Calculated properties

With PBE+D3(BJ), we obtain for Br2 F2 Hf1 [Cmmm, #65] a lattice constant a of 4.132 Å, a lattice constant b of 16.54 Å, a lattice constant c of 4.129 Å, a density of 4.429 g/cm³ and a mean distance to the nearest neighbour of 2.241 Å. Calculations on O6 Pb2 Ti1 Zr1 [P4mm, #99] (uniaxial strain ∥ [110]: -0.5%) with PBE yield a lattice constant a of 5.649 Å, a lattice constant c of 4.470 Å, a density of 7.561 g/cm³, a mean distance to the nearest neighbour of 2.040 Å, a longest distance from Zr to its first shell of neighbours of 2.102 Å and a mean transverse strain of 0.286 %. Calculations on Gd2 S2 Te1 [I4/mmm, #139] (at a pressure of 2 GPa) with PBEsol yield a lattice constant a of 4.341 Å, a lattice constant c of 13.36 Å, a density of 6.681 g/cm³, a mean distance to the nearest neighbour of 2.824 Å and a mean distance from the Gd site to its 4 nearest neighbours of 2.634 Å. Calculations on α-NaAlO2 [R-3m] (+2.4% biaxial strain in the (0001) plane) with PBE yield a lattice constant a of 2.969 Å, a lattice constant c of 15.96 Å, a density of 3.350 g/cm³, a mean distance to the nearest neighbour of 2.085 Å, a shortest distance from O to its first shell of neighbours of 1.984 Å and a longest distance from O to its first shell of neighbours of 1.984 Å. Measurements on NaAlO2 (α-NaFeO2 type, R-3m) find a density of 3.61 g/cm³ (high-pressure form, synthesised at 110 kbar and 900 C). Measurements on unstrained NaAlO2 (α-NaFeO2 type, R-3m) find a = 2.868, c = 15.88 Å. Calculations on Co1 Ni1 Ru1 [P3m1, #156] with PBEsol yield a lattice constant a of 2.557 Å, a lattice constant c of 6.112 Å, a density of 10.50 g/cm³, a mean distance to the nearest neighbour of 2.481 Å, a shortest distance from Co to its first shell of neighbours of 2.467 Å and a longest distance from Co to its first shell of neighbours of 2.557 Å. Calculations on Al1 Ga2 In1 Sb4 [R3m, #160] (uniaxial strain ∥ [0001]: -1.5%) with r2SCAN yield a lattice constant a of 4.434 Å, a lattice constant c of 42.70 Å, a density of 5.266 g/cm³, a mean distance to the nearest neighbour of 2.662 Å, a shortest distance from Ga to its first shell of neighbours of 2.631 Å and a longest distance from Ga to its first shell of neighbours of 2.690 Å. With PBEsol, we obtain for Cu6TaNbTe8 [P-42m] (+1.6% biaxial strain in the (110) plane) a lattice constant a of 5.880 Å, a lattice constant c of 11.90 Å, a density of 6.764 g/cm³, a mean distance to the nearest neighbour of 2.591 Å, a shortest distance from Nb to its first shell of neighbours of 2.641 Å and a longest distance from Nb to its first shell of neighbours of 2.983 Å. With PBEsol, we obtain for Lu1 Ni4 Si4 Y1 [C2/m, #12] a lattice constant a of 10.18 Å, a lattice constant b of 3.905 Å, a lattice constant c of 7.810 Å, a density of 7.077 g/cm³, a mean distance to the nearest neighbour of 2.410 Å and a β of the conventional cell of 112.5 °.